DFT-LDA run on rocksalt MgO/BeO (110) superlattice, alternating 1 and 1 cation planes, zero stress (remark: not checked against measurements; the rock-salt cell is probably only metastable) finished: formation energy from 0.5 MgO (rock salt) + 0.5 BeO (wurtzite) = 505.7 meV per formula unit